{"compound": "NaInSi2O6", "space_group": "C2/c", "system": "(001) surface, 7.7 Å film", "method": "r2SCAN", "computed smallest direct gap [eV]": 1.734}
{"compound": "monoclinic ordered CdS0.6Se0.4 (010)", "space_group": "Cm, no. 8", "system": "slab thickness = 6.3 Å", "method": "optB88-vdW", "computed smallest direct gap [eV]": 1.755}
{"compound": "tetragonal HgP2 (001)", "space_group": "P43212, no. 96", "system": "slab thickness = 4.9 Å", "method": "HSE06", "computed smallest direct gap [eV]": 2.105}
{"compound": "monoclinic KZrSe2F (010)", "space_group": "P21/m, no. 11", "system": "slab thickness = 7.7 Å", "method": "HISS", "computed smallest direct gap [eV]": 3.276}
{"compound": "cubic IrAsTe", "space_group": "P213, no. 198", "method": "HISS", "computed smallest direct gap [eV]": 2.344}
{"compound": "hexagonal SrAs2O6", "space_group": "P63/mcm, no. 193", "method": "MS-PBEl", "computed smallest direct gap [eV]": 4.575}
{"compound": "rhombohedral BaMg2Zn2Ge2 (11-20)", "space_group": "R-3m, no. 166", "system": "slab thickness = 4.5 Å", "method": "r2SCAN", "computed smallest direct gap [eV]": 0.599}
{"compound": "orthorhombic NaP (sodium monophosphide)", "space_group": "P212121, no. 19", "system": "(001) surface, slab thickness = 15.1 Å", "method": "r2SCAN", "computed smallest direct gap [eV]": 1.397}
{"compound": "ZrTiAs2Te2", "space_group": "Imm2", "system": "(100) surface, 3.6 Å film", "method": "HISS", "computed smallest direct gap [eV]": 0.627}
{"compound": "tetragonal Cs2CaF4 (001)", "space_group": "I4/mmm, no. 139", "system": "slab thickness = 14.7 Å", "method": "HSEsol", "computed smallest direct gap [eV]": 6.930}
{"compound": "rhombohedral SrGe2As2", "space_group": "R-3m, no. 166", "system": "two-dimensional (2D) nanosheet, layer count 2", "method": "HSE06", "computed smallest direct gap [eV]": 0.473}
{"compound": "monoclinic Cd2HgSe2Te (010)", "space_group": "Cm, no. 8", "system": "slab thickness = 8.8 Å", "method": "HSE06", "computed smallest direct gap [eV]": 1.832}
{"compound": "orthorhombic InAlBP3 (010)", "space_group": "Imm2, no. 44", "system": "slab thickness = 9.2 Å", "method": "HSE06", "computed smallest direct gap [eV]": 1.046}
{"compound": "monoclinic CdHgZnS3", "space_group": "P21, no. 4", "method": "BEEF-vdW", "computed smallest direct gap [eV]": 0.944}
{"compound": "monoclinic La2Ti2O7 (lanthanum dititanate)", "space_group": "C2/m, no. 12", "system": "(110) surface, slab thickness = 5.8 Å", "method": "vdW-DF-cx", "computed smallest direct gap [eV]": 3.763, "expt.": "bulk La2Ti2O7 (monoclinic perovskite, P21): band gap = 3.8 eV"}
{"compound": "tetragonal Sr4PbSe5 (100)", "space_group": "I4/m, no. 87", "system": "slab thickness = 9.8 Å", "method": "HSE06", "computed smallest direct gap [eV]": 2.613}